Crystal  Space group  Case  Theory  Remark  Result
monoclinic HfO2  P21/c  interstitial Ru, net spin 0 μB at charge 0 and 1 μB at charge -1, in a metastable form at charge 0  HSE06  one charge is never the lowest (negative U)  mass-weighted structural difference ΔQ = (Σ m<sub>i</sub> ΔR_i²)^½ between charge states 0 and -1 4.44 amu^½ Å; largest single-atom relaxation between charge states 0 and -1 0.55 angstrom
β-Si<sub>3</sub>N<sub>4</sub>  P6<sub>3</sub>/m, hexagonal  point defect Ag<sub>i</sub>, spin magnetic moments of 1 and 0 μB in charge states -2 and -3, respectively  r²SCAN  one charge is never the lowest (negative U)  mass-weighted structural difference ΔQ = (Σ m<sub>i</sub> ΔR_i²)^½ between charge states -2 and -3 1.17 amu^½ Å; largest single-atom relaxation between charge states -2 and -3 0.11 angstrom